First-principles data

| Formula | Symmetry | Case | measured | Theory | Remark | Workfunction [eV] |
|---|---|---|---|---|---|---|
| hexagonal HfN2Ti(11-20) | P-6m2 | 9.1 Å film | - | DFT (PBEsol) | - | 3.91 |
| orthorhombic copper diselenide (CuSe2) | Pnnm | (010) slab, 15.6 Å film | - | r2SCAN+rVV10 | - | 5.26 |
| TaNb3S8 | Cmmm | (100) surface, 8.5 Å film | - | WC | - | 5.21 |
| L21 AlCu2Zr(110) | - | 4.4 Å film | - | DFT (PBEsol) | - | 4.32 |
| VSnS2Se2 | Pm | sheet, 1 layer | - | DFT-LDA | doubtful | 5.75 |
| cubic CoH6Sr2(111) | Fm-3m | 4.3 Å film | - | DFT (PBEsol) | - | 1.29 |
| CoPtGeSi | Pmc21 | (010) surface, 6.0 Å film | - | optB88-vdW | - | 4.57 |
| monoclinic NbP2Ta(010) | Pc | 14.1 Å film | - | rev-vdW-DF2 | - | 4.24 |
| Co3O6Pd2Pt | - | (100) film, about 13 Å thick (on the ordered crystal's own axes), with Se for the outermost O | - | DFT (r2SCAN) | - | 5.13 |
| hexagonal carborundum (SiC) | P63/mmc | (10-10) slab, 7.4 Å film | SiC (phase not stated): work function = 3.5 eV (apparent (Richardson) work function, thermionic emission) | DFT (PBE) | - | 5.99 |
| YNiSi3 | Cmmm | (100) surface, 7.8 Å film | - | DFT (PBEsol) | - | 4.31 |
| GeSiTi2 | - | (100) film, about 7 Å thick (on the ordered crystal's own axes), with Pt for the outermost Ti | - | DFT-LDA | - | 5.12 |
| LuZrAu4 | C2/m | (100) surface, 8.9 Å film | - | DFT (PBE) | - | 4.85 |
| GeMoTe3 | - | sheet | - | DFT (PBE) | not the ground state | 4.91 |
| rhombohedral C2NbTi(10-10) | R-3m | 5.4 Å film | - | DFT (r2SCAN) | - | 4.06 |
| tetragonal LiO2Ti(100) | I41/amd | 8.1 Å film | - | DFT (r2SCAN) | - | 1.89 |
| tetragonal AsBaNi2P(100) | I4mm | 7.9 Å film | - | DFT (PBEsol) | - | 3.69 |
| monoclinic CN2Ti3(100) | P21/m | 15.7 Å film | - | DFT (PBE) | - | 3.87 |
| Li9Al4 | P-1 | (100) surface, 4.3 Å film | - | DFT-LDA | - | 2.55 |
| tetragonal CoNi2Si6(100) | I4/mmm | 5.7 Å film | - | DFT (PBEsol) | - | 4.90 |
| B2 CoFe(110) | Pm-3m | 9.9 Å film | - | DFT-LDA | - | 4.95 |
| orthorhombic Hf2N3Ti(001) | Immm | 18.9 Å film | - | DFT (PBE) | - | 3.73 |
| monoclinic As4HfMo(010) | Cm | 6.7 Å film | - | DFT (PBEsol) | - | 4.52 |
| PbBi | - | (001) film, about 13 Å thick | - | DFT (PBE) | - | 3.72 |